Simulation summary

ωB97M-V//r2SCAN+rVV10 gives hydroxylated anatase TiO₂(001) (4.7 terminal OH per nm²) with adsorbed BF₃ (undissociated, 0.78 molecules/nm²) (remark: not checked against measurements; the real surface's reconstruction is left out) an adsorption energy (negative if bound) of -0.95 eV.

r2SCAN with HSE06 band edges predicts that S on O's site in Dy2O3 in Ia-3 (remark: the host's gap may be too narrow; the carriers probably lie mostly on the host's atoms; 4f levels left out) has an E(0/2+) - E_VBM of 1.68 eV, an E_CBM - E(0/2+) of 3.77 eV, an E(-/0) - E_VBM of 5.19 eV and an E_CBM - E(-/0) of 0.26 eV.

transition-state theory on r2SCAN+rVV10 predicts that MoO2Cl2 adsorbed on a full inhibitor layer of aniline (bound by aniline + OH* → C6H6N* + H2O; 3.4 per nm²), less one molecule per cell, on amorphous SiO2 with 4.1 OH per nm² (1.45 nm² cell) (remark: not checked against measurements; one patch of a glass that a learned potential made; the slab has a lower form; with estimated vibrations) has an Arrhenius desorption activation energy of the intact molecule at 400 °C of 0.61 eV, a log₁₀ of the Arrhenius prefactor for desorption of the intact molecule, in s⁻¹, at 400 °C of 17.3, a base-10 logarithm of the rate constant for desorption of the intact molecule in s⁻¹ at 250 °C of 11.4 and a base-10 logarithm of the rate constant for desorption of the intact molecule in s⁻¹ at 400 °C of 12.7.

DFT (LDA) gives rutile TiO2 with 2 Zn for Ti and 2 O vacancies in 8 formula units (lowest arrangement found, stress-free, space group P1, the ideal rutile cell's axes a ≤ b, single domain at 0 K and fixed strain) (remark: the same calculation in r2SCAN+rVV10 missed its lab check; the rutile cell is probably only metastable; the cell is polar, so this may be a frozen ferroelectric's response; undoped rutile TiO2 comes out much too soft) an average total (electronic + ionic) dielectric constant of 30.9, an a-axis static dielectric constant of 34.2, a b-axis static dielectric constant of 33.8 and a static permittivity parallel to the c axis of 24.7.